Calculated properties

Task: estimate the r2SCAN on HSE06 geometries result for the Nb_{Zr}–V_{O} pair in baddeleyite (ZrO₂) (defect charge -1, spin quantum number 1, O lattice site coordinated to 4 Zr, ⟨d⟩ = 2.21 Å, point symmetry approx. C1).
Answer: total spin population on the Nb atoms 1.39 electrons, total spin population on the O atoms 0.41 electrons and total spin population on the Zr atoms 0.19 electrons